{"formula": "SnSiO4", "sg": "C2", "xc": "PBE", "formation enthalpy [eV atom⁻¹]": -1.82}
{"formula": "Bi4S3Te3", "sg": "Cm", "xc": "LDA", "effective mass of electrons [mₑ]": 0.33}